Compound, Case, Functional, Remark, Energy from the valence band maximum to the vacuum level (average of both surfaces) [eV], Mean electron affinity of the two faces [eV], Theoretical energy gap (counting any surface states) [eV]
"slab model of the orthorhombic Pca21 HfO2 (110) surface (free-standing, 8 cation layers)", "polar axis along c, 3 O per surface replaced by 2 F each, per 36 Å² cell", one-shot HSE06 on r²SCAN+rVV10 orbitals and geometries, not checked against measurements; it may have no barrier to the lower form; only metastable; the k-mesh can miss a band edge, 10.73, 4.44, 6.29